Mo-on-Mo(321) thermal ALD with bis(η5-cyclopentadienyl)dihydridomolybdenum dosed before N2H4 in each cycle, doses: 10 Pa for 2 s then 100 Pa for 10 s, with 5 s purges by a mean-field microkinetic model on optB88-vdW//rev-vdW-DF2 (worse than guessing on published processes) (remark: this model missed its lab check; every site acts as a step edge in the model; the precursor already loosens a ligand as it lands; the model has no sink for the precursor's carbon, so any that stays limits growth; saturation is unsure, as dense layers rebuild the surface; no growth of Mo, with solid C favoured; that may be false, as this functional puts deposition too far uphill; not yet steady) -> net Mo growth per cycle at 100 °C 0.00 atoms/nm²
thermal ALD of MoSi2 on Si-terminated tetragonal MoSi2(112) from Mo(CO)6, then SiH4, doses: 10 Pa for 2 s then 100 Pa for 10 s, with 5 s purges by a mean-field microkinetic model on optB88-vdW//rev-vdW-DF2 (worse than guessing on published processes) (remark: this model missed its lab check; the model has no sink for the precursor's carbon, so any that stays limits growth; saturation is unsure, as dense layers rebuild the surface; no growth of MoSi2; that may be false, as this functional puts deposition too far uphill; not yet steady) -> net Mo growth per cycle at 300 °C 0.017 atoms/nm², net Si growth per cycle at 300 °C 0.035 atoms/nm²